Formula & Symmetry & System & Functional & Result \\
\hline
Ir2PdMg3 & Cmmm & - & SevenNet-0 (machine-learned potential) & formation energy from the elements -0.45 eV per atom \\
B$_{4}$AsSb$_{3}$ & R3m & - & LDA & volume per atom 16.4 A^3/atom \\
ScPO$_{4}$ & P2$_{1}$/c & on the lattice of ScSbO4 & evGW0@r2SCAN & theoretical lowest direct band-gap energy E$_{dir}$ 4.519 eV \\
W$_{2}$V$_{5}$Ta & I4/mmm & - & PBEsol & minimum optical phonon frequency ω$_{min}$ at the Γ point (imaginary modes negative) 132.2 1/cm; phonon-limited basal-plane resistivity at 300 K 15.00 μΩ-cm; phonon-limited resistivity along the c axis at 300 K 14.51 μΩ-cm; electron-phonon coupling constant λ 0.776; electron mean free path at 300 K 3.485 nm \\